Simulation summary

DFT (r2SCAN) predicts that N_O in the TiN(001)/m-HfO₂(010)/TiN(001) stack with 7.5 excess O per nm² (site coordinated to 1 Hf and 1 Ti, 1.5 Å from the electrode's surface plane at interface 1, 9.4×10¹³ cm⁻²) (remark: one site in one model; includes a wider rearrangement of the stack; not checked against measurements) has a formation energy at the Fermi energy of the electrode, using N₂ and O₂ molecules as chemical potential references of 3.58 eV.